DFT results

Ta at the Σ7(111) twist GB in fcc Cu, one solute atom per 1.16 nm² by r2SCAN (remark: this method missed its lab check) → impurity segregation energy from substitutional solution in bulk copper, energetically most favourable site (negative if bound) -0.34 eV